Calculated properties

With RPBE on rescaled r2SCAN geometries, we obtain for a neutral Hf vacancy in HfN (space group Fm-3m) (removed Hf referred to the pure element) (remark: not checked against measurements) a formation enthalpy of 1.08 eV.
Calculations on a neutral Nb vacancy (VNb) in niobium trialuminide (space group I4/mmm) (referenced to elemental Nb) with r2SCAN (remark: not checked against measurements) yield a formation enthalpy of 2.80 eV.
Calculations on a neutral Ni vacancy (VNi) in Ni2Al3 (space group P-3m1) (referenced to elemental Ni) with r2SCAN (remark: not checked against measurements) yield a formation enthalpy of 2.14 eV.
With RPBE on rescaled r2SCAN geometries, we obtain for a neutral Si vacancy in WSi2 (space group I4/mmm) (removed Si referred to the pure element) (remark: not checked against measurements; vacancy energies converge slowly with the cell's size in this crystal) a formation enthalpy of 1.74 eV.
Calculations on a neutral Ru vacancy in Ru (space group P63/mmc) with PBEsol on rescaled r2SCAN geometries (remark: not checked against measurements) yield a formation enthalpy of 3.03 eV.
With r2SCAN, we obtain for a neutral Si vacancy (Vac_Si) in vanadium disilicide (space group P6_222) (referenced to elemental Si) (remark: not checked against measurements) a formation enthalpy of 2.22 eV.
With r2SCAN, we obtain for a neutral Ta vacancy (VTa) in Ta2AlC (space group P6_3/mmc) (referenced to elemental Ta) (remark: not checked against measurements) a formation enthalpy of 3.30 eV.
Calculations on a neutral Si vacancy in RhSi (space group Pnma) (removed Si referred to the pure element) with RPBE on rescaled r2SCAN geometries (remark: not checked against measurements) yield a formation enthalpy of 2.77 eV.